a-Al2O3 with OH coverage of 7.2 nm⁻², surface Al atom (bonded to 5 O, and to N of the adsorbate; 1.9 Å below the adsorbate-free surface's top heavy atom) beside intact adsorbed (3-aminopropyl)triethoxysilane, coverage 0.45 per nm² by HSE06 ΔSCF on r²SCAN+rVV10 geometries (remark: its lab check passed, but had no case like this; one small patch, and a learned potential made the glass; the surface is metastable, as it has a lower form; its calibration, in a metal, may not carry over) → BE(Al 2p3/2) relative to E_vac of the surface prior to adsorption (single-line experimental calibration) 79.55 eV
AlN(0001) with 3/4 ML of F (1 ML = one per top-layer Al atom), surface Al atom (bonded to F and 3 N; 1.8 Å below the adsorbate-free surface's top heavy atom; Al-F 1.66 Å, Al-N 1.87 to 1.90 Å; one of 2 alike) beside intact adsorbed AlCl3, coverage 1.00 per nm² by PBEsol ΔSCF on r²SCAN+rVV10 geometries (remark: its lab check passed, but had no case like this; the slab has an unscreened polarization field; partly dissociated, with a bond stretched by over 18%; the slab's own field lowers the top's lines by roughly 0.55 eV against the substrate's; its calibration, in a metal, may not carry over; at best metastable, as a reacted form is lower; a bond of the surface opens) → BE(Al 2p3/2) relative to E_vac of the surface prior to adsorption (single-line experimental calibration) 79.40 eV